DFT results

Calculations on TiHfCN [R3m, #160] with PBEsol yield a density of states within about 0.4 eV of the Fermi level of 0.289 states/eV per atom. Calculations on NaScZn4N4 (sodium scandium zinc nitride) [P2/m, #10] with PBE yield a hole mass (harmonic mean over directions) of 0.341 m_e. Calculations on CoNiSi2 (cobalt nickel silicide) [Pmmm, #47] (ε_biaxial = -3.6%, strain plane (100)) with PBEsol yield a lattice constant a of 2.673 Å, a lattice constant b of 2.969 Å and a lattice constant c of 5.345 Å. With PW91, we obtain for a (100)-oriented surface of potassium tetrafluoroaluminate (KAlF4) [I-4m2, #119] (7.3 Å thin film) an electron affinity of 2.6 eV.